With DFT-LDA, we obtain for a neutral Se vacancy defect in rhombohedral ordered ZnS0.5Se0.5 in No. 160 (28-atom simulation cell, with respect to the elemental phases) (remark: doubtful: it includes the strain energy of another functional's geometry) an E_form of 3.32 eV.
Calculations on a neutral Ni vacancy defect (next to 1 Hf, 4 Sn and 3 Zr) in rhombohedral HfZrNi2Sn2 in No. 160 (24-atom simulation cell, with respect to the elemental phases) with DFT (PBE) (remark: doubtful: it includes the strain energy of another functional's geometry) yield an E_form of 1.65 eV.
Calculations on a neutral As interstitial in tetragonal Pd5InAs in No. 123 (28-atom simulation cell, with respect to the elemental phases) with PET-OMat-S (machine-learned potential) yield an E_form of 1.63 eV.
Calculations on a neutral Cd vacancy (site 1 of 2) in MgCdZnO3 in Cm (36-atom cell, from the pure elements) with DFT (PBEsol) yield an E_form of 5.02 eV.
Calculations on a neutral Fe vacancy (site 1 of 2) in Fe6GaBi in P-6m2 (24-atom cell, from the pure elements) with DFT (PBEsol) yield an E_form of 0.69 eV.
With AM05, we obtain for neutral antisite Te on the Zn sublattice in triclinic Hg3ZnSe2Te2 in No. 1 (32-atom simulation cell, with respect to the elemental phases) (remark: doubtful: it includes the strain energy of another functional's geometry) an E_form of 1.99 eV.
With optB86b-vdW, we obtain for a neutral Te vacancy defect (site 4 of 9) in triclinic BiSb5Te9 in No. 1 (30-atom simulation cell, with respect to the elemental phases) (remark: doubtful: it includes the strain energy of another functional's geometry) an E_form of 1.47 eV.
With PET-OMat-S (machine-learned potential), we obtain for neutral antisite In on the Al sublattice in rhombohedral ordered In1.5Al0.5O3 in No. 146 (40-atom simulation cell, with respect to the elemental phases) an E_form of 3.74 eV.
Calculations on neutral antisite Sn on the Au sublattice in half-Heusler YAuSn in No. 216 (24-atom simulation cell, with respect to the elemental phases) with r2SCAN meta-GGA yield an E_form of 3.35 eV.
With SevenNet-l3i5 (machine-learned potential), we obtain for a neutral Rh vacancy defect in tetragonal NdRh2Si2 in No. 139 (25-atom simulation cell, with respect to the elemental phases) an E_form of 2.35 eV.
With MACE-MPA-0 (machine-learned potential), we obtain for a neutral Ti vacancy defect in B2 TiZn (Zn-rich case, periodic cell with 32 atoms) an E_form of 1.25 eV.
Calculations on a neutral In interstitial in monoclinic ordered In0.8Ga0.2As in No. 8 (30-atom simulation cell, with respect to the elemental phases) with DFT (PBE) (remark: doubtful) yield an E_form of 2.35 eV.
Calculations on a neutral Ti vacancy defect (4-fold site) in rhombohedral Ti2Ni2AlP in No. 160 (24-atom simulation cell, with respect to the elemental phases) with DFT (PBE) yield an E_form of 3.11 eV.
Calculations on a neutral Li vacancy defect in cubic LiMg2Pt in No. 225 (32-atom simulation cell, with respect to the elemental phases) with optB88-vdW (remark: doubtful: it includes the strain energy of another functional's geometry) yield an E_form of 0.26 eV.
With SevenNet-l3i5 (machine-learned potential), we obtain for a neutral Ge vacancy defect in hexagonal ordered Ge1.5Si1.5N4 in No. 174 (28-atom simulation cell, with respect to the elemental phases) an E_form of 8.74 eV.
With PET-OMat-S (machine-learned potential), we obtain for a neutral C interstitial in rhombohedral Sb in R-3m (32-atom cell, from the pure elements) an E_form of 3.81 eV.
With r2SCAN meta-GGA, we obtain for a neutral Cu-on-Ta antisite in sulvanite-type Cu3TaSe4 in P-43m (32-atom cell, from the pure elements) an E_form of 4.30 eV.
With LAK, we obtain for a neutral Cd vacancy defect in a sheet of CdF2 (F-rich case, periodic cell with 36 atoms) (remark: doubtful: it includes the strain energy of another functional's geometry) an E_form of 1.96 eV.
With optB88-vdW, we obtain for a neutral Te-on-Mo antisite in TaMoS3Te in P3m1 (24-atom cell, from the pure elements) (remark: doubtful: it includes the strain energy of another functional's geometry) an E_form of 5.05 eV.
Calculations on neutral antisite Ge on the W sublattice (next to 2 Ge and 8 Si) in monoclinic NbW2GeSi5 in No. 8 (27-atom simulation cell, with respect to the elemental phases) with TPSS (remark: doubtful: it includes the strain energy of another functional's geometry) yield an E_form of 4.23 eV.
With DFT (PBE), we obtain for a neutral Cu vacancy defect in monoclinic Ir2PtCuAl4 in No. 6 (32-atom simulation cell, with respect to the elemental phases) an E_form of 0.71 eV.
Calculations on a neutral P vacancy defect (site 4 of 5) in monoclinic ordered In0.2Ga0.8P in No. 8 (30-atom simulation cell, with respect to the elemental phases) with DFT (PBEsol) (remark: doubtful) yield an E_form of 3.30 eV.
With r2SCAN meta-GGA, we obtain for a neutral Zr vacancy defect in monoclinic ordered Hf0.6Zr0.4N in No. 12 (30-atom simulation cell, with respect to the elemental phases) (remark: doubtful) an E_form of 2.24 eV.
Calculations on a neutral Se vacancy defect in trigonal ZrTiS2Se2 in No. 164 (24-atom simulation cell, with respect to the elemental phases) with DFT-LDA (remark: doubtful: it includes the strain energy of another functional's geometry) yield an E_form of 2.60 eV.